[DFT (r2SCAN)] C13H13ClN2OS (P-1): r2SCAN band gap without spin-orbit coupling = 2.75 eV
[DFT (r2SCAN)] Na4Ge2S5 (P-1): r2SCAN band gap without spin-orbit coupling = 2.76 eV
[DFT (r2SCAN)] La3CO2 (P-3m1): volume = 19 A^3/atom
[r2SCAN+rVV10] BiSbTe2 (P3m1): calculated band-gap energy = 0.0 eV
[r2SCAN+U] Bi2MoSbO8 (Cmmm): closest Mo–O contact distance = 1.84 angstrom, closest Sb–O contact distance = 2.01 angstrom, closest Bi–O contact distance = 2.25 angstrom
[r2SCAN+rVV10] ordered Sr0.5Ca0.5Se (R-3m): shear modulus of elasticity = 33.5 GPa, modulus of elasticity = 82.2 GPa, Poisson's ratio σ = 0.23, theoretical density = 4.23 g/cm³, bulk modulus B = 50.0 GPa, universal anisotropy index A^U = 0.51
[DFT (r2SCAN)] NbVW6 (P4/mmm): unscreened Drude plasma energy = 6.95 eV, energy of the lowest-lying plasmon = 15.50 eV, −Re(ε)/Im(ε) at a wavelength of 633 nm = 0.10, fraction of incident sunlight absorbed by an opaque specimen = 37 %, daylight transmittance of a 10 nm film = 20 %, width of the energy range where the principal components of Re ε differ in sign = 0.00 eV
[DFT (r2SCAN)] ZnSn2F6 (P21/c): r2SCAN band gap without spin-orbit coupling = 4.40 eV